{"formula": "melt-quenched amorphous InGaZnO4 (quench rate 3 K/ps)", "case": "In atom (bonded to 6 O; 3.63 Å from the defect) at an O vacancy holding two H (charge 0; as two H on metals; the missing O was bonded to 1 In, 1 Ga and 2 Zn; nearest metals Ga at 1.9 Å, Zn at 2.2 Å, In at 2.4 Å, Zn at 2.5 Å and Ga at 3.5 Å)", "xc": "DFT (r2SCAN)", "remark": "such values missed their lab check, which had only other elements; a learned potential made the glass", "quadrupole coupling C_Q of ¹¹⁵In [MHz]": -152, "field-gradient asymmetry η": 0.74}